Computed values

elemental iron (Fe) (#229), diffusion of interstitial Cl, ferromagnetic, at the highest saddle for diffusion in three dimensions, Cl next to 6 Fe | RPBE | d_min(Cl-Fe): 2.00 Å | distance from Cl to the nearest ideal Fe lattice site: 1.49 Å | jump length λ of the chlorine atom: 0.71 Å